{"compound": "polar orthorhombic (Pca21) ZrO2 with In on 6.25% of the cation sites and Nb on 6.25% of the cation sites", "system": "no applied stress, one SQS realization with cell contents Zr28In2Nb2O64", "method": "LDA", "remark": "not checked against measurements", "lattice parameter a [Å]": 5.213, "lattice constant b [Å]": 5.008, "cell parameter c [Å]": 5.030}